{"compound": "V2NAs", "space_group": "P63/mmc", "method": "PET-OMat-S (machine-learned potential)", "G_H [GPa]": 77.59, "VRH Young's modulus [GPa]": 206.5, "elastic stiffness constant C11 [GPa]": 267.2, "elastic stiffness constant C12 [GPa]": 153.5, "elastic stiffness constant C13 [GPa]": 174.3, "elastic stiffness constant C33 [GPa]": 301.5}
{"compound": "Zr2PdNi3In2 intermetallic", "space_group": "No. 115", "system": "yttrium-for-zirconium substitution (YZr), 1/8 substitution", "method": "N12", "DOS within ~0.4 eV of E_F [states/eV per atom]": 0.699}
{"compound": "NaBaAgSnSe4(100) slab", "space_group": "No. 82", "system": "3.7 Å thick film", "method": "HSE06", "CBM depth below vacuum [eV]": 3.6}
{"compound": "LaAg3Zn2 intermetallic", "space_group": "No. 191", "system": "neutral lanthanum vacancy (VLa), 36-site supercell, all Δμ = 0 relative to the elemental phases", "method": "HSE06", "remark": "doubtful: it includes the strain energy of another functional's geometry", "energy of formation [eV]": 2.5}
{"compound": "Sc4InSe6", "space_group": "P21/m", "system": "Pb substituting for In, 1 in 4", "method": "r2SCAN", "DOS within ~0.4 eV of E_F [states/eV per atom]": 0.327}
{"compound": "CuAl2Se4", "space_group": "I-42m", "system": "(101) surface, 14.3 Å film", "method": "PET-OMat-S (machine-learned potential)", "γ_surf [J/m²]": 0.5}
{"compound": "In2GaAs2Sb", "space_group": "I-4m2", "system": "(100) surface, 8.6 Å film", "method": "HSEsol", "computed VBM–CBM gap [eV]": 1.1}
{"compound": "Y3PdCu2 intermetallic", "space_group": "No. 123", "system": "(110) surface, 9.7 Å thick film", "method": "r2SCAN+SOC", "γ_surf [J/m²]": 1.1}